Computed values

Within PET-MAD (on structures that it relaxed, not DFT), Zn<sub>3</sub>Ni<sub>2</sub>Ca (10-10) (P6/mmm, #191) is found to have a NH<sub>3</sub> dissociation barrier starting from the gas-phase molecule, with energies and relaxed structures from a machine-learned interatomic potential of 0.20 eV and a NH<sub>3</sub> dissociation barrier from the adsorbed state, with energies and relaxed structures from a machine-learned interatomic potential of 0.95 eV.
Within PET-MAD (on structures that it relaxed, not DFT), CoCaSi (001) (P4/nmm, #129) is found to have a NH<sub>3</sub> dissociation barrier starting from the gas-phase molecule, with energies and relaxed structures from a machine-learned interatomic potential of 0.11 eV and a NH<sub>3</sub> dissociation barrier from the adsorbed state, with energies and relaxed structures from a machine-learned interatomic potential of 0.75 eV.
Within PET-MAD (on structures that it relaxed, not DFT), MgLaSb<sub>2</sub> (112) (P4/nmm, #129) is found to have a NH<sub>3</sub> dissociation barrier starting from the gas-phase molecule, with energies and relaxed structures from a machine-learned interatomic potential of 0.00 eV and a NH<sub>3</sub> dissociation barrier from the adsorbed state, with energies and relaxed structures from a machine-learned interatomic potential of 1.02 eV.
Within PET-MAD (on structures that it relaxed, not DFT), the (110) surface of BaCoN (Cmcm) is found to have a NH<sub>3</sub> dissociation barrier starting from the gas-phase molecule, with energies and relaxed structures from a machine-learned interatomic potential of 0.00 eV and a NH<sub>3</sub> dissociation barrier from the adsorbed state, with energies and relaxed structures from a machine-learned interatomic potential of 0.61 eV.
The (001) surface of ZrTiAs (I4/mmm) was studied in PET-MAD (on structures that it relaxed, not DFT), where its NH<sub>3</sub> dissociation barrier starting from the gas-phase molecule, with energies and relaxed structures from a machine-learned interatomic potential equals 0.19 eV and its NH<sub>3</sub> dissociation barrier from the adsorbed state, with energies and relaxed structures from a machine-learned interatomic potential equals 1.06 eV.
Within PET-MAD (on structures that it relaxed, not DFT), CoY<sub>2</sub>Ge<sub>2</sub> (20-1) (C2/m, #12) is found to have a NH<sub>3</sub> dissociation barrier starting from the gas-phase molecule, with energies and relaxed structures from a machine-learned interatomic potential of 0.00 eV and a NH<sub>3</sub> dissociation barrier from the adsorbed state, with energies and relaxed structures from a machine-learned interatomic potential of 0.71 eV.
The (010) surface of LaNiGa2 (Cmcm) was studied in PET-MAD (on structures that it relaxed, not DFT), where its NH<sub>3</sub> dissociation barrier starting from the gas-phase molecule, with energies and relaxed structures from a machine-learned interatomic potential equals 0.00 eV and its NH<sub>3</sub> dissociation barrier from the adsorbed state, with energies and relaxed structures from a machine-learned interatomic potential equals 0.55 eV.